1. Na2MnN2 [P-3m1]: r²SCAN net spin moment 0.47 μB/atom
2. Mo2Fe, thin film exposing the (001) face, parent-cubic {110} orientation, thickness of about 13 Å, with replacement of the outermost molybdenum by rhenium: GGA-PBEsol net spin moment 0.75 μB/atom
3. orthorhombic Co3Pd(100) slab [Imm2], thickness t = 6.4 Å: GGA-PBEsol net spin moment 1.49 μB/atom
4. NiCu, thin film exposing the (11-20) face, parent-cubic {110} orientation, thickness of about 7 Å, with replacement of the outermost copper by ruthenium: GGA-PBEsol net spin moment 0.62 μB/atom
5. VO2, thin film exposing the (100) face, ~11 Å thick, outermost O replaced by Se: WC net spin moment 0.35 μB/atom
6. trigonal Co2Pd(11-20) slab [P-3m1], thickness t = 3.8 Å: LDA net spin moment 1.35 μB/atom
7. tetragonal LiCoO2(110) slab [P4/mmm], thickness t = 4.2 Å: PBE+U net spin moment 0.97 μB/atom
8. C40 VSi2(0001) slab, thickness t = 12.6 Å: r²SCAN net spin moment 0.22 μB/atom
9. cubic EuO(110) slab [Fm-3m], thickness t = 8.8 Å: GGA-PBEsol net spin moment 3.50 μB/atom
10. orthorhombic ScVTa2O8 [Imm2]: RPBE net spin moment 0.17 μB/atom
11. trigonal PdNi(10-10) slab [P-3m1], thickness t = 4.6 Å: LDA net spin moment 0.53 μB/atom
12. monoclinic Fe2CoPt2Ni3 [C2/m]: RPBE net spin moment 1.27 μB/atom